Crystal & Symmetry & System & Functional & Calculated VBM–CBM gap [eV] \\
\hline
Hf$_{2}$SnSe$_{6}$ & C2/m & - & r2SCAN+rVV10 & 0.61 \\
Al$_{2}$B$_{2}$P$_{3}$Sb & P3m1 & at the lattice parameters of Al$_{2}$B$_{2}$P$_{3}$As & r2SCAN+SOC & 0.00 \\
TlInCuCl2Br2 & Cmmm & - & WC & 0.00 \\
Pu3Sn & P4mm & +1.5% biaxial strain in the (100) plane & PBEsol & 0.00 \\